Calculated properties

Rh2ZrGa in Fm-3m, cubic by r²SCAN → wavelength (dip in reflectance) 530 nm, reflectance (dip in reflectance) 35 %
Bi2Cu2Al2S3Cl8 in P6_3/m, hexagonal by r2SCAN+rVV10 → nearest neighbours (Al–Cl) 2.10 Å, nearest neighbours (Cu–S) 2.25 Å, nearest neighbours (Bi–S) 2.68 Å
CaYIn2 in Fm-3m, cubic by r²SCAN → mean Bader basin volume (Ca) 14.8 Å³, mean Bader basin volume (Y) 19.3 Å³, mean Bader basin volume (In) 37.5 Å³
Ba3Mg3Ag2 in Pnma, orthorhombic by r²SCAN → states at the Fermi level 0.62 per eV per atom